First-principles data

Compound & Case & Functional & Remark & Result \\
\hline
As2Se3 glass & one CH4 molecule, saddle-point configuration at one amorphous cell's bottleneck, nearest atom 2.2 Å from the bottleneck center in the gas-free matrix, minimum penetrant–matrix distance H–As 2.57 Å & r²SCAN+rVV10 & a learned potential made the glass; one of the path's saddles is unconfirmed, so the barrier may be too low; a lower path may be missing & harmonic wavenumber of the guest with the glass held still (13th highest mode) 230 cm-1; harmonic wavenumber of the guest with the glass held still (14th highest mode) 160 cm-1 \\
adsorbate-free buckled-dimer Si(100)-p(2×2) surface & one impact of a neutral 50 eV Ne atom, impacting along the normal, in-plane distances 1.79 Å from the uppermost Si and 0.84 Å from an Si 1.4 Å below the top, at 0 K, when the force on the projectile peaks & r²SCAN+rVV10 on r²SCAN geometries & not checked against measurements; one trajectory, not a mean & potential energy (relative to the slab at rest and the projectile far away) 14.51 eV \\
a Si vacancy near the interface of SiO2 on 4H-SiC(1-100) & 5.5 Å into the 4H-SiC from interface 1, at a site bonded to 4 C & r²SCAN & one site in one model; the defect moves or rebonds away from this site; the same calculation in HSE06 missed its lab check & effective correlation energy U (charge +1) 0.79 eV; effective correlation energy U (charge 0) -0.31 eV; effective correlation energy U (charge -1) 0.75 eV \\
HF-modified a-HfO2 (10.0 HF per nm² added to the bare surface) & recoil ejection of HF from the surface, center-of-mass impulse on HF along the outward normal, with its F atom 1.84 Å below the highest atom and 1 F-Hf bond to the substrate, cell area 1.19 nm², T = 0 K & r²SCAN & a learned potential made the glass & length of its F-Hf bond to the surface (before the kick) 2.50 Å; F-H bond length within the group (before the kick) 1.03 Å; total Bader charge of the group (before the kick) -0.05 e; Bader charge of the kicked F (before the kick) -0.81 e; mean Bader charge of the Hf bonded to it (before the kick) 2.68 e \\